formula; system; functional; remark; mole fraction in the saturated vapor at a total pressure of 1 Torr
gaseous OsC8H7O2 in the saturated vapor over solid Os2(C5H4Me)2(CO)4; molecular crystal, space group P21/c, 2 formula units per primitive cell, hypothetical packing copied from the Ru analogue; r²SCAN+rVV10//rev-vdW-DF2; "the same calculation in rev-vdW-DF2 missed its lab check on differences between like compounds; melting and decomposition are ignored"; 5.4e-06
gaseous Ga2(C5H10N)2(Me)4 in the saturated vapor over solid Ga2(C5H10N)2(Me)4 (C5H10N has SMILES [NH-]C1CCCC1); molecular crystal, space group P21, hypothetical packing copied from the Al analogue; r²SCAN-D4//rev-vdW-DF2; "the same calculation in rev-vdW-DF2 missed its lab check on differences between like compounds; melting and decomposition are ignored; this method overstates metal-organics' vapor pressures, on average over tenfold"; 1